Simulation summary

Calculations on TcTeV (F-43m) (wavelength: 589) with HSE06 with independent particles, at long wavelengths yield a long-wave refractive index by independent particles on HSE06's bands of 4.62 and a long-wave birefringence by independent particles on HSE06's bands of 0.000.
Calculations on N₅Sc₆ (C2/m) with r2SCAN yield an energy of formation of -2.00 eV/atom.
With r2SCAN, we obtain for LiHg2Cd4Ga (I4/mcm) a net moment of 0.00 μB/atom.
Calculations on HgMo₃Se₆ (C2/m) with r2SCAN+rVV10 yield a density of 7.09 g/cm³, an energy above competing phases of 26 meV/atom and a cohesive energy of 4.15 eV/atom.